{"compound": "glassy Ga₂O₃", "system": "Ga atom (bonded to 4 O; 3.29 Å from the defect) at interstitial H (charge -1; as H on metal; nearest metals Ga at 1.6 Å, Ga at 2.8 Å, Ga at 2.9 Å, Ga at 3.0 Å and Ga at 3.2 Å)", "method": "HSE06 on r²SCAN geometries", "remark": "such values missed their lab check; a learned potential made the glass; usually not the lowest form at this charge", "quadrupole coupling C_Q of ⁷¹Ga [MHz]": 23.1}
{"compound": "amorphous indium-gallium oxide (1:2 In:Ga)", "system": "Ga atom (bonded to 4 O at 1.79 to 1.93 Å), quenched structure 6, no defects", "method": "r²SCAN", "remark": "such values missed their lab check; a learned potential made the glass", "quadrupole coupling C_Q of ⁷¹Ga [MHz]": 24.6, "field-gradient asymmetry η": 0.47}
{"compound": "amorphous gallium-zinc oxide (2:1 Ga:Zn)", "system": "Ga atom (bonded to 4 O at 1.80 to 1.93 Å) (the higher in coupling of 2 such), quenched structure 5, no defects", "method": "HSE06 on r²SCAN geometries", "remark": "such values missed their lab check; a learned potential made the glass", "quadrupole coupling C_Q of ⁷¹Ga [MHz]": -12.8}
{"compound": "amorphous indium-gallium oxide (1:1 In:Ga)", "system": "Ga atom (bonded to 6 O; 2.74 Å from the defect) at interstitial H (charge -1; as a hydroxyl; nearest metals Ga at 2.3 Å, In at 2.6 Å, In at 2.7 Å, Ga at 2.7 Å and Ga at 2.7 Å)", "method": "LAK on r²SCAN geometries", "remark": "such values missed their lab check; a learned potential made the glass; metals trap two of the electrons, and in HSE06 such forms are almost never as stable as charge +1; includes a lasting rearrangement of the glass", "quadrupole coupling C_Q of ⁷¹Ga [MHz]": -19.2}
{"compound": "non-crystalline In–Ga–Zn oxide with [In]:[Ga]:[Zn] = 1:3:6", "system": "Ga atom (bonded to 4 O at 1.83 to 1.87 Å), quenched structure 8, no defects", "method": "HSE06 on r²SCAN geometries", "remark": "such values missed their lab check; a learned potential made the glass", "quadrupole coupling C_Q of ⁷¹Ga [MHz]": 14.5}
{"compound": "amorphous gallium-zinc oxide (1:1 Ga:Zn)", "system": "Ga atom (neighbours O at 1.81, 1.87 and 1.87 Å; H at 1.59 Å; nearest metal Zn at 2.93 Å; 1.59 Å from the defect) at an O vacancy holding one H (charge -1; as H on metal; the missing O was bonded to 2 Ga and 1 Zn; nearest metals Ga at 1.8 Å, Ga at 1.8 Å, Zn at 2.4 Å, Zn at 3.0 Å and Zn at 3.3 Å)", "method": "r²SCAN", "remark": "such values missed their lab check; a learned potential made the glass; metals trap two of the electrons", "quadrupole coupling C_Q of ⁷¹Ga [MHz]": -16.2, "field-gradient asymmetry η": 0.35}
{"compound": "non-crystalline In–Ga–Zn oxide with [In]:[Ga]:[Zn] = 2:3:1", "system": "Ga atom (bonded to 5 O at 1.84 to 2.22 Å), quenched structure 7, no defects", "method": "r²SCAN", "remark": "such values missed their lab check; a learned potential made the glass", "quadrupole coupling C_Q of ⁷¹Ga [MHz]": 29.1, "field-gradient asymmetry η": 0.39}
{"compound": "non-crystalline In–Ga–Zn oxide with [In]:[Ga]:[Zn] = 1:4:1", "system": "Ga atom (bonded to 4 O at 1.85 to 1.86 Å), quenched structure 6, no defects", "method": "r²SCAN", "remark": "such values missed their lab check; a learned potential made the glass", "quadrupole coupling C_Q of ⁷¹Ga [MHz]": -10.9, "field-gradient asymmetry η": 0.27}
{"compound": "non-crystalline In–Ga–Zn oxide with [In]:[Ga]:[Zn] = 3:2:1", "system": "Ga atom (bonded to 4 O; 2.35 Å from the defect) at interstitial H (charge -1; as a hydroxyl; nearest metals Ga at 2.3 Å, Zn at 2.6 Å, In at 2.7 Å, Ga at 2.7 Å and Ga at 3.0 Å)", "method": "r²SCAN", "remark": "such values missed their lab check; a learned potential made the glass; it may ionize in a larger cell; metals trap two of the electrons, and in HSE06 such forms are almost never as stable as charge +1", "quadrupole coupling C_Q of ⁷¹Ga [MHz]": -16.2, "field-gradient asymmetry η": 0.50}
{"compound": "amorphous In-Ga oxide (In:Ga = 1:5)", "system": "Ga atom (bonded to 5 O; 3.28 Å from the defect) at interstitial H (charge -1; as H on metal; nearest metals Ga at 1.5 Å, Ga at 2.3 Å, Ga at 2.9 Å, Ga at 3.3 Å and In at 3.4 Å)", "method": "HSE06 on r²SCAN geometries", "remark": "such values missed their lab check; a learned potential made the glass; usually not the lowest form at this charge", "quadrupole coupling C_Q of ⁷¹Ga [MHz]": -20.5}
{"compound": "amorphous Ga-Zn oxide (Ga:Zn = 5:1)", "system": "Ga atom (bonded to 5 O at 1.87 to 2.18 Å), defect-free, quenched sample 4", "method": "HSE06 on r²SCAN geometries", "remark": "such values missed their lab check; a learned potential made the glass", "quadrupole coupling C_Q of ⁷¹Ga [MHz]": 22.7}
{"compound": "InGaZnO₄ quenched into the amorphous state at 3 K ps⁻¹", "system": "Ga atom (bonded to 4 O; 3.78 Å from the defect) at an O vacancy holding one H (charge -1; as H on metal; the missing O was bonded to 1 In, 1 Ga and 1 Zn; nearest metals Ga at 1.6 Å, In at 1.9 Å, Zn at 1.9 Å, Ga at 3.2 Å and In at 3.5 Å)", "method": "r²SCAN", "remark": "such values missed their lab check; a learned potential made the glass; metals trap two of the electrons, and in HSE06 such forms are almost never as stable as charge +1; includes a lasting rearrangement of the glass", "quadrupole coupling C_Q of ⁷¹Ga [MHz]": 24.5, "field-gradient asymmetry η": 0.44}
{"compound": "amorphous In-Ga-Zn oxide (In:Ga:Zn = 4:1:1)", "system": "Ga atom (with a share of the trapped electrons; neighbours O at 1.94, 1.95, 1.97 and 2.19 Å; nearest metal In at 2.81 Å; 1.69 Å from the defect) at an O vacancy with one H 2.6 Å away (charge -1; as H on metal; the missing O was bonded to 3 In and 1 Zn; the metals nearest to the vacant site are Ga at 1.7 Å, In at 1.7 Å, In at 2.5 Å, In at 2.9 Å and Zn at 3.2 Å)", "method": "LAK on r²SCAN geometries", "remark": "such values missed their lab check; a learned potential made the glass; metals trap two of the electrons, and in HSE06 such forms are almost never as stable as charge +1; the sign means little, as η is near 1", "quadrupole coupling C_Q of ⁷¹Ga [MHz]": -9.7, "field-gradient asymmetry η": 0.97}
{"compound": "amorphous In-Ga-Zn oxide (In:Ga:Zn = 1:2:1)", "system": "Ga atom (bonded to 4 O; 2.97 Å from the defect) at an O vacancy holding two H (charge +2; as one H on metal and a hydroxyl; the missing O was bonded to 1 In, 1 Ga and 1 Zn; nearest metals Zn at 1.9 Å, Ga at 2.1 Å, In at 2.9 Å, Ga at 3.3 Å and Ga at 3.3 Å)", "method": "LAK on r²SCAN geometries", "remark": "such values missed their lab check; a learned potential made the glass", "quadrupole coupling C_Q of ⁷¹Ga [MHz]": 10.9}
{"compound": "amorphous gallium-zinc oxide (1:2 Ga:Zn)", "system": "Ga atom (neighbours O at 1.84, 1.88 and 1.91 Å; H at 1.54 Å; nearest metal Zn at 2.79 Å; 1.54 Å from the defect) at an O vacancy holding one H (charge -1; as H on metal; the missing O was bonded to 3 Ga; nearest metals Ga at 1.5 Å, Ga at 1.9 Å, Ga at 2.0 Å, Zn at 2.5 Å and Zn at 3.4 Å)", "method": "LAK on r²SCAN geometries", "remark": "such values missed their lab check; a learned potential made the glass; it may ionize in a larger cell; metals trap two of the electrons, and in HSE06 such forms are almost never as stable as charge +1", "quadrupole coupling C_Q of ⁷¹Ga [MHz]": -28.1, "field-gradient asymmetry η": 0.19}
{"compound": "amorphous indium-gallium oxide (3:1 In:Ga)", "system": "Ga atom (bonded to 4 O; 3.73 Å from the defect) at an O vacancy holding two H (charge 0; as two H on metals; the missing O was bonded to 2 In and 2 Ga; nearest metals Ga at 1.8 Å, In at 2.3 Å, Ga at 2.5 Å, In at 2.6 Å and Ga at 3.5 Å)", "method": "r²SCAN", "remark": "such values missed their lab check; a learned potential made the glass", "quadrupole coupling C_Q of ⁷¹Ga [MHz]": -10.9, "field-gradient asymmetry η": 0.47}
{"compound": "amorphous In-Ga oxide (In:Ga = 2:1)", "system": "Ga atom (bonded to 4 O at 1.85 to 1.92 Å), defect-free, quenched sample 5", "method": "HSE06 on r²SCAN geometries", "remark": "such values missed their lab check; a learned potential made the glass", "quadrupole coupling C_Q of ⁷¹Ga [MHz]": 19.3}
{"compound": "non-crystalline In–Ga–Zn oxide with [In]:[Ga]:[Zn] = 2:1:2", "system": "Ga atom (bonded to 4 O at 1.80 to 1.89 Å) (the 3rd highest in coupling of 3 such), quenched structure 6, no defects", "method": "r²SCAN", "remark": "such values missed their lab check; a learned potential made the glass", "quadrupole coupling C_Q of ⁷¹Ga [MHz]": 10.4, "field-gradient asymmetry η": 0.83}